Simulation summary

1. Cu2 Hg1 S4 Sn1 in I-42m, hydrogen at an interstitial site: a hydrogen-like model (on r2SCAN's band mass) (remark: a hydrogen-like estimate) donor energy level below the bottom of the conduction band 0.00 eV, min(ET − EV, EC − ET) for the deepest defect level 0.00 eV
2. weberite-type La3TaO7 in Cmcm, manganese substituting for tantalum: r2SCAN, against HSE06's band edges donor energy level below the bottom of the conduction band 4.07 eV, acceptor transition level relative to the valence band maximum 0.92 eV, min(ET − EV, EC − ET) for the deepest defect level 2.22 eV
3. Al5C3N in P63/mmc, interstitial Br: r2SCAN, against HSE06's band edges donor energy level below the bottom of the conduction band 0.74 eV, min(ET − EV, EC − ET) for the deepest defect level 0.74 eV
4. O4 Sn1 Zr1 in Cmmm, chlorine at an interstitial site: r2SCAN, against HSE06's band edges donor energy level below the bottom of the conduction band 1.62 eV, acceptor transition level relative to the valence band maximum 2.28 eV, min(ET − EV, EC − ET) for the deepest defect level 1.62 eV
5. GaAlSb2 in P-4m2, interstitial P: r2SCAN+rVV10, against HSE06's band edges donor energy level below the bottom of the conduction band 0.97 eV
6. S1 Se1 Si1 in P2_1/c, bismuth substituting for selenium: r2SCAN+rVV10, against HSE06's band edges donor energy level below the bottom of the conduction band 2.26 eV, acceptor transition level relative to the valence band maximum 2.63 eV, min(ET − EV, EC − ET) for the deepest defect level 1.43 eV
7. Se2 Si1 in P2_1/c, manganese substituting for silicon: r2SCAN+rVV10, against HSE06's band edges donor energy level below the bottom of the conduction band 3.06 eV, acceptor transition level relative to the valence band maximum 1.34 eV, min(ET − EV, EC − ET) for the deepest defect level 1.34 eV, defect-related photoluminescence (PL) peak energy 1.49 eV, classical capture barrier 1.32 eV
8. ordered Hg0.5Cd0.5Se0.5S0.5 in R3m, interstitial cadmium: a hydrogen-like model (on r2SCAN's band mass) (remark: a hydrogen-like estimate) donor energy level below the bottom of the conduction band 0.00 eV, min(ET − EV, EC − ET) for the deepest defect level 0.02 eV
9. Al2SnO5 in Cmcm, Ni on Sn's site: r2SCAN, against HSE06's band edges donor energy level below the bottom of the conduction band 3.68 eV, acceptor transition level relative to the valence band maximum 1.86 eV, min(ET − EV, EC − ET) for the deepest defect level 1.86 eV
10. polar orthorhombic HfO2 in Pca2_1, fluorine at an interstitial site: r2SCAN, against HSE06's band edges donor energy level below the bottom of the conduction band 4.51 eV, acceptor transition level relative to the valence band maximum 1.58 eV, min(ET − EV, EC − ET) for the deepest defect level 1.58 eV
11. ordered In1.5Al0.5O3 in R-3, zinc at an interstitial site: a hydrogen-like model (on r2SCAN's band mass) (remark: a hydrogen-like estimate) donor energy level below the bottom of the conduction band 0.03 eV, min(ET − EV, EC − ET) for the deepest defect level 0.12 eV
12. ordered Mg0.4Cd0.6Te0.2S0.8 in I-4m2, thallium substituting for cadmium: r2SCAN+rVV10, against HSE06's band edges donor energy level below the bottom of the conduction band 0.94 eV, min(ET − EV, EC − ET) for the deepest defect level 0.83 eV